Task: estimate the PET-MAD-S 1.6 (machine-learned potential) result for Rh7Al intermetallic (Fm-3m) (under biaxial strain of -2.25% in the (001) plane, other dimensions fixed).
Answer: energy relative to the unstrained cell 24.80 meV/atom and mean in-plane stress, positive in tension -13.74 GPa